HSE06+D3(BJ) run on Si3GeO8 (C2) (remark: doubtful: it includes the strain energy of another functional's geometry) finished: mixing energy relative to SiO₂ and GeO₂ in the P41212 structure = 3.958 meV atom⁻¹
GGA-PBE run on SiGeO4 (C2221) finished: mixing energy relative to SiO₂ and GeO₂ in the P41212 structure = 15.12 meV atom⁻¹